{"compound": "rock-salt MgS", "space_group": "Fm-3m", "system": "+2% uniaxial strain along [001]", "method": "DFT (PBEsol)", "crystal density [g/cm³]": 2.662, "average nearest-neighbour interatomic distance [angstrom]": 2.580, "minimum first-shell distance around S [angstrom]": 2.580, "distance from sulfur to the furthest atom in its first coordination sphere [angstrom]": 2.642, "mean lateral strain ε_lat [%]": -0.405, "measured": "unstrained MgS (Fm-3m): density = 2.7 g/cm³"}
{"compound": "Li4ZnCd3As4", "space_group": "P-43m", "method": "DFT (PBEsol)", "crystal density [g/cm³]": 5.211, "average nearest-neighbour interatomic distance [angstrom]": 2.630, "a [angstrom]": 6.150, "mean bond length at the Zn site for 4-fold coordination [angstrom]": 2.562, "mean bond length at the Cd site for 4-fold coordination [angstrom]": 2.699}
{"compound": "AlTa", "space_group": "No. 221", "method": "DFT (PBEsol)", "crystal density [g/cm³]": 10.58, "average nearest-neighbour interatomic distance [angstrom]": 2.767, "a [angstrom]": 3.196, "⟨d⟩ from the Al site to its 8 NNs [angstrom]": 2.767}
{"compound": "Ir", "method": "DFT (PBEsol)", "crystal density [g/cm³]": 22.70, "average nearest-neighbour interatomic distance [angstrom]": 2.709, "a [angstrom]": 3.831, "⟨d⟩ from the Ir site to its 12 NNs [angstrom]": 2.709, "measured": "density = 22.65 g/cm³ (ccp, 293 K), a = 3.839 Å (293 K)"}
{"compound": "Ca3SrTe4", "space_group": "No. 221", "method": "DFT (PBEsol)", "crystal density [g/cm³]": 4.592, "average nearest-neighbour interatomic distance [angstrom]": 3.190, "a [angstrom]": 6.380, "mean bond length at the Sr site for 6-fold coordination [angstrom]": 3.190, "mean bond length at the Ca site for 6-fold coordination [angstrom]": 3.190}
{"compound": "Al2NP", "space_group": "No. 115", "method": "DFT (PBEsol)", "crystal density [g/cm³]": 2.783, "average nearest-neighbour interatomic distance [angstrom]": 2.058, "a [angstrom]": 3.476, "unit-cell parameter c [angstrom]": 4.885, "⟨d⟩ from the Al site to its 4 NNs [angstrom]": 2.136}
{"compound": "LaSCl", "space_group": "No. 129", "method": "DFT (PBEsol)", "crystal density [g/cm³]": 5.001, "average nearest-neighbour interatomic distance [angstrom]": 2.871, "a [angstrom]": 4.252, "unit-cell parameter c [angstrom]": 7.582, "⟨d⟩ from the Cl site to its 12 NNs [angstrom]": 3.132, "measured": "LaSCl (orthorhombic, α-CeSI type, Pbca): density = 4.16 g/cm³ (X-ray density, X-ray powder diffraction)"}
{"compound": "Ba2RuTaO6", "space_group": "Fm-3m", "method": "DFT (PBEsol)", "crystal density [g/cm³]": 8.311, "average nearest-neighbour interatomic distance [angstrom]": 2.167, "a [angstrom]": 8.050, "⟨d⟩ from the Ru site to its 6 NNs [angstrom]": 2.032}
{"compound": "CdBa3O4", "space_group": "No. 221", "method": "DFT (PBEsol)", "crystal density [g/cm³]": 6.430, "average nearest-neighbour interatomic distance [angstrom]": 2.668, "a [angstrom]": 5.336, "mean bond length at the Cd site for 6-fold coordination [angstrom]": 2.668, "mean bond length at the Ba site for 6-fold coordination [angstrom]": 2.668}
{"compound": "Al3BN4", "space_group": "No. 215", "method": "DFT (PBEsol)", "crystal density [g/cm³]": 3.319, "average nearest-neighbour interatomic distance [angstrom]": 1.736, "a [angstrom]": 4.197, "mean bond length at the B site for 4-fold coordination [angstrom]": 1.649, "mean bond length at the Al site for 4-fold coordination [angstrom]": 1.880}
{"compound": "Pb2Cr", "space_group": "No. 180", "method": "DFT (PBEsol)", "crystal density [g/cm³]": 10.52, "average nearest-neighbour interatomic distance [angstrom]": 3.159, "a [angstrom]": 5.542, "unit-cell parameter c [angstrom]": 8.305, "⟨d⟩ from the Pb site to its 10 NNs [angstrom]": 3.201}
{"compound": "MoNb", "space_group": "No. 129", "system": "2 + 2 superlattice", "method": "DFT (PBEsol)", "crystal density [g/cm³]": 9.612, "average nearest-neighbour interatomic distance [angstrom]": 2.747, "a [angstrom]": 3.190, "unit-cell parameter c [angstrom]": 6.414, "mean bond length at the Mo site for 8-fold coordination [angstrom]": 2.747, "mean bond length at the Nb site for 8-fold coordination [angstrom]": 2.788}
{"compound": "PbCs2Cl6", "space_group": "No. 225", "system": "-1.2% biaxial strain in the (001) plane", "method": "DFT (PBEsol)", "crystal density [g/cm³]": 4.080, "average nearest-neighbour interatomic distance [angstrom]": 2.782, "minimum first-shell distance around Cs [angstrom]": 3.641, "distance from cesium to the furthest atom in its first coordination sphere [angstrom]": 3.682, "out-of-plane strain normal to (001) [%]": 1.097}
{"compound": "Ni2LuB2C", "space_group": "No. 139", "method": "DFT (PBEsol)", "crystal density [g/cm³]": 8.782, "average nearest-neighbour interatomic distance [angstrom]": 1.834, "a [angstrom]": 3.431, "unit-cell parameter c [angstrom]": 10.47, "⟨d⟩ from the Lu site to its 4 NNs [angstrom]": 2.426, "measured": "a = 3.472 Å (298 K)"}
{"compound": "AgCa3", "space_group": "No. 221", "method": "DFT (PBEsol)", "crystal density [g/cm³]": 3.105, "average nearest-neighbour interatomic distance [angstrom]": 3.507, "a [angstrom]": 4.959, "mean bond length at the Ca site for 12-fold coordination [angstrom]": 3.507, "mean bond length at the Ag site for 12-fold coordination [angstrom]": 3.507}
{"compound": "rock-salt PbSe", "space_group": "No. 225", "method": "DFT (PBEsol)", "crystal density [g/cm³]": 8.383, "average nearest-neighbour interatomic distance [angstrom]": 3.049, "a [angstrom]": 6.098, "⟨d⟩ from the Pb site to its 6 NNs [angstrom]": 3.049, "measured": "density = 8.1 g/cm³ (clausthalite, 288 K), a = 6.124 Å (298 K)"}